Nd2MgRuO6 (space group P21/c) by r2SCAN -> largest phonon frequency in the Brillouin zone 693 cm-1, highest zone-centre LO frequency 693 cm-1, phonon band centre 331 cm-1, first-moment Debye temperature 635 K, width of the widest forbidden frequency range between phonon bands 0 cm-1, vibrational zero-point energy 61.6 meV/atom
SbSe (space group Imm2, #44) by HSE06 with spin–orbit coupling -> intrinsic c-axis conductivity normalised by the relaxation time τ at 300 K 2.1 ×10¹⁸ per Ω m s, intrinsic c-axis conductivity normalised by the relaxation time τ at 600 K 7.2 ×10¹⁸ per Ω m s, intrinsic c-axis conductivity normalised by the relaxation time τ at 900 K 14 ×10¹⁸ per Ω m s